Simulation summary

Formula	Space group	Method	Result
Al2 C4 Ta3 Ti3	P-3m1	PBEsol	density of states N(E) averaged over approximately EF ± 0.4 eV 0.303 states/eV per atom; Voigt–Reuss–Hill shear modulus 148.9 GPa; E_Hill 357.2 GPa; stiffness matrix element C11 412.4 GPa; stiffness matrix element C12 98.64 GPa; stiffness matrix element C13 105.2 GPa
Mn2NiGe	P4/mmm	HSE06	density of states N(E) averaged over approximately EF ± 0.4 eV 0.343 states/eV per atom; DOS spin polarization near EF -21.02 %; highest spin moment of any atom 4.220 μB
Al1 Mg1 Mn1	Pmmm	HSE06	density of states N(E) averaged over approximately EF ± 0.4 eV 0.395 states/eV per atom; DOS spin polarization near EF -29.88 %; highest spin moment of any atom 3.956 μB
Au1 Li1 Ni6 Pt4	I4/mmm	PBEsol+SOC	density of states N(E) averaged over approximately EF ± 0.4 eV 1.367 states/eV per atom; highest spin moment of any atom 0.538 μB; maximum magnitude of the site-projected orbital moment 0.055 μB
Ba2Pt	R-3m	MGGAC	density of states N(E) averaged over approximately EF ± 0.4 eV 0.669 states/eV per atom
In6Sb2SeS3	Amm2	PBEsol	density of states N(E) averaged over approximately EF ± 0.4 eV 0.315 states/eV per atom; frequency of the highest optical mode at Γ in the computed cell 234.2 cm⁻¹
Al4 Cd1 Sr1	Cmmm	HISS	density of states N(E) averaged over approximately EF ± 0.4 eV 0.343 states/eV per atom
Au1 Ba4 Cu1	P2/m	r2SCAN	density of states N(E) averaged over approximately EF ± 0.4 eV 0.911 states/eV per atom; frequency of the highest optical mode at Γ in the computed cell 96.64 cm⁻¹; formation energy referenced to the I4/mmm phases of Ba2Cu and Ba2Au 0.662 meV per atom